Compound; Symmetry; System; Functional; Remark; Result
metal-insulator-metal stack (amorphous HfO2, TaN(001) electrodes); -; model's 26 Hf atoms bonded to seven O in the amorphous HfO2 in a stack; PBEsol on r²SCAN geometries; "atoms' shifts narrowly missed their lab check; one small model of the interface; the shift's zero is unsure by a few tenths of an eV; the frozen core made Hf's shifts 21% too large in test molecules"; "mean Hf 4f initial-state CLS with respect to the average line position 3–5.5 Å from the metal in a-HfO2 0.00 eV; lowest initial-state Hf 4f chemical shift referenced to the mean peak position in amorphous HfO2 between 3 and 5.5 Å from the metal -0.53 eV; maximum initial-state Hf 4f core-level shift relative to the mean line in amorphous HfO2 3 to 5.5 Å from the metal 0.61 eV"
neutral hydrolysis of the Si–C bond of the SiC or SiCO model cluster Si(OH)2F-CH2SiH3 in water; -; pure water, 3 explicit water molecules added, via the associative pathway; ωB97M-V/C-PCM//B3LYP-D4; this method missed its lab check; "Gibbs free energy of the reactant complex relative to the separated reactants at 25 °C 11.3 kJ/mol; G(adduct intermediate) − G(separated reactants) at 25 °C 89.5 kJ/mol; second transition-state free energy at 25 °C for silicon–carbon bond cleavage with 3 hydrogen transfers, referenced to infinitely separated reactants 176.5 kJ/mol; product-complex free energy at 25 °C, referenced to the free reactants -63.3 kJ/mol"
gas-phase EI fragmentation pathway VH4 + e⁻ → VH3 + H⁺ + 2e⁻; -; -; PBE0-D3(BJ)//ωB97X-D3(BJ); not checked against measurements; 0 K thermochemical limit for the reaction 15.20 eV
gas-phase dissociative electron attachment e⁻ + GaMe3(PH3) → GaMe3⁻ + PH3; -; -; PBE0-D3(BJ)//ωB97X-D3(BJ); not checked against measurements; 0 K thermochemical limit for the reaction 0.46 eV
wz-GaN with a cation-site Gd concentration of 16.7%; -; zero stress, one Ga40Gd8N48 SQS supercell, coherent switching path through the planar layered-hexagonal structure; HSE06 on r²SCAN+rVV10 geometries; 4f levels left out; calculated E_gap (at the transition state) 2.27 eV
extra O atom at an interstitial site near the amorphous HfO2/amorphous In3GaZn2O8 interface; -; 1.8 Å into the amorphous In3GaZn2O8 from interface 1, bonded to 1 Hf + 1 O at charge +2, bonded to 1 Hf + 2 Zn at charge -2; HSE06; "one site in one model; the glass itself may hold the carrier; its depth differs with its charge; this method missed its lab check"; "(+2/0) charge transition level above the VBM of amorphous In3GaZn2O8 0.52 eV; trap level (+2/0) below EC of a-In3GaZn2O8 1.74 eV; (+2/0) charge transition level above the VBM of amorphous HfO2 0.86 eV; trap level (+2/0) below EC of a-HfO2 4.69 eV; (0/-2) charge transition level above the VBM of amorphous In3GaZn2O8 1.63 eV; trap level (0/-2) below EC of a-In3GaZn2O8 0.63 eV"
beta-Ga2O3; C2/m; substitutional As on the O site (As_O), on O bonded to 3 Ga at 1.91 Å on average, magnetization 1 μB per cell at charge +2 and 0 μB per cell at charge +1, not the lowest-energy form at charge +1; DD-r²SCAN; "one charge is never the lowest (negative U); such values missed their lab check"; PL FWHM (0 K, electron capture, initial charge +2) 0.51 eV
alpha-Ti; P6_3/mmc; substitutional Cd (Cd_Ti); PBEsol; this method missed its lab check; "ΔEf at a hydrostatic volume change ΔV/V0 = -1.5% 28 meV; ΔEf at a hydrostatic volume change ΔV/V0 = +1.5% -27 meV; strain-induced change in formation energy, (001) biaxial strain of -2% -3 meV; strain-induced change in formation energy, (001) biaxial strain of +2% 18 meV; ΔEf at -1% strain under uniaxial stress along [100] -1 meV; ΔEf at +1% strain under uniaxial stress along [100] 3 meV"
amorphous Ga-Zn-O with Ga:Zn = 5:1; -; "Ga atom (bonded to 4 O; 3.75 Å from the defect) at an O vacancy (charge 0; the missing O was bonded to 3 Ga; nearest metals Ga at 1.5 Å, Ga at 1.6 Å, Ga at 2.2 Å, Ga at 3.4 Å and Ga at 3.7 Å)"; r2SCAN; "not checked against measurements; a learned potential made the glass; with the core hole its sign may differ"; "initial-state Ga 1s core-level shift (CLS) from the mean Ga binding energy in the defect-free film 0.23 eV; initial-state contribution to the Ga 1s binding energy shift, referenced to the same atom with no defect present -0.05 eV"
Σ57 (227)[1-10] symmetric tilt grain boundary in CsCl-type IrAl; -; -; r2SCAN; not checked against measurements; work of separation (W_sep) 3.79 J/m²
cluster of 3 In atoms on Mo(110); -; unreacted on the surface; PBEsol; the same calculation in r2SCAN+rVV10 missed its lab check; energy of the heaped or upright form less the flat-lying form 1.40 eV
In2Li3; R-3m; r2SCAN-relaxed structure; HSE06; -; vF (Fermi-surface average) 11.3 ×10⁵ m/s
amorphous In-Ga-O with In:Ga = 3:1; -; "Ga atom (with a share of the trapped electrons; neighbours O at 1.84, 1.90 and 1.99 Å; nearest metal In at 2.82 Å; 1.6 Å from the defect) at an O vacancy holding one H (charge -1; as H on metal; the missing O was bonded to 4 In; nearest metals Ga at 1.6 Å, In at 2.2 Å, In at 2.3 Å, In at 2.6 Å and In at 3.7 Å)"; LAK ΔSCF on r²SCAN geometries; "not checked against measurements; a learned potential made the glass; it may ionize in a larger cell; metals trap two of the electrons, and in HSE06 such forms are almost never as stable as charge +1; without the cell's charged background, about 0.2 eV higher per unit of positive charge"; Ga 2p BE shift vs. mean Ga BE of the defect-free film -0.55 eV
Al2MgO4 spinel; Fd-3m; substitutional Ge on the Mg site (Ge_Mg), growth conditions chosen to minimise the dopant's formation energy, chemical potentials of 0 eV (Ge) and -3.47 eV (Mg) referenced to the elements; r²SCAN with HSE06 band edges; not checked against measurements; "E_form at the VBM (q = +2) -6.52 eV; E_form at the VBM (q = +1) -1.91 eV; E_form at the VBM (q = 0) 2.52 eV; E_form (EF at midgap) 0.66 eV"
monoclinic O2Zr; P2_1/c; F-H pair (F_O–H_i), charge +1, spin 1/2, on the O site with 3 Zr at a mean 2.09 Å, about C1 symmetry, nucleus: Zr with 7 O at 2.05 to 2.25 Å, 3.34 Å from the atom with the most spin; HSE06; "hardly checked against measurements for such a metal; this charge is never the stable one; the orbital term is left out, and may be large; the isotropic part lacks core polarization"; anisotropic component (A∥ − A_iso)/2 of the ⁹¹Zr hyperfine tensor 0.95 MHz
CH3CH(CH3)OH(ads) → CH3CH(CH3)O(ads) + H(ads) on TiN(100) with mixed N/Ti termination; -; -; RPBE//rev-vdW-DF2; -; "activation energy (Ea) relative to the adsorbed reactant state 0.48 eV; apparent activation barrier, referenced to the gas-phase reactant 0.40 eV"